Simulation summary

fluorite-type PtGa2 (Fm-3m) by DFT-PBEsol → electronic MFP λ<sub>e</sub> (T = 300 K) 7.756 nm